DFT results

Formula & Symmetry & Case & Method & Remark & Result \\
\hline
Sn2Ge3Si3 & P3m1 & In substituting for Ge (site 3 of 3), 1 in 12 & PBE+rVV10L & doubtful & net spin moment of the cell 0.280 μB; largest spin moment on one atom 0.036 μB \\
ordered Bi2Se1.5Te1.5 & Cm, No. 8 & Ge replacing Bi (GeBi) (site 3 of 4), substitution level 1/12 & PBEsol+D3(BJ) & doubtful: the moment doesn't fit the electron count, so bands are partly filled on this k-mesh & net spin moment of the cell 0.554 μB; largest spin moment on one atom 0.054 μB \\
Al2GaN3 & P3m1, No. 156 & neutral Al vacancy (VAl) (site 2 of 2), +2% equibiaxial strain in (0001) ∥ cubic {111}, supercell size: 24 atoms & GGA-PBE & doubtful: the moment doesn't fit the electron count, so bands are partly filled on this k-mesh & net spin moment of the cell 2.054 μB; largest spin moment on one atom 0.432 μB \\
NiPS3 & C2/m & neutral S vacancy (site 1 of 2), 30-atom cell & rVV10 & - & net spin moment of the cell 0.001 μB; largest spin moment on one atom 1.167 μB \\
AsCCsY2 & P4mm, No. 99 & N replacing C (NC), substitution level 1/6 & HSEsol & doubtful & net spin moment of the cell 1 μB \\
cubic O3W & - & neutral O vacancy (VO), 32-atom supercell & GGA-PBEsol & doubtful: the moment doesn't fit the electron count, so bands are partly filled on this k-mesh & net spin moment of the cell 0.610 μB; largest spin moment on one atom 0.131 μB \\
ordered Ba0.5Sr0.5TiO3 & Amm2, No. 38 & neutral O vacancy (VO) (site 2 of 4), 30-atom supercell & GGA-PBE & doubtful: the moment doesn't fit the electron count, so bands are partly filled on this k-mesh & net spin moment of the cell 1.702 μB; largest spin moment on one atom 0.239 μB \\
Al5GaN6 & P31m, No. 157 & neutral interstitial N (N(i)), 36-atom supercell & PBE+D3(BJ) & - & net spin moment of the cell 1 μB; largest spin moment on one atom 0.293 μB \\
ordered HfGe0.5Si0.5O4 & I-4, No. 82 & Nb replacing Hf (NbHf) (site 2 of 2), substitution level 1/4 & DFT-LDA & - & net spin moment of the cell 1 μB; largest spin moment on one atom 0.711 μB \\
LaSc3N4 & Cmmm & neutral N vacancy (next to 2 La and 4 Sc), 32-atom cell & r²SCAN & - & net spin moment of the cell 1.027 μB; largest spin moment on one atom 0.037 μB \\
ordered W0.5Mo0.5S1.5Te0.5 & P3m1, No. 156 & neutral Mo-on-Te antisite (MoTe), 24-atom supercell & rev-vdW-DF2 & - & net spin moment of the cell 1.998 μB; largest spin moment on one atom 1.297 μB \\
3C-CSi & F-43m, No. 216 & N replacing C (NC), 3.7% N doping & GGA-PBEsol & doubtful & net spin moment of the cell 0.184 μB; largest spin moment on one atom 0.002 μB \\